Calculations on MgNiAl₄ [Cmcm, orthorhombic] with r²SCAN yield a (ρλ)_max (worst transport axis) of 21.1 ×10⁻¹⁶ Ω m².
Calculations on MgBeSi₂As₄ [I4̄, tetragonal] with r²SCAN yield a mh (∥ ab) of 0.54 m_0 and an effective mass of holes in the c direction of 0.49 m_0.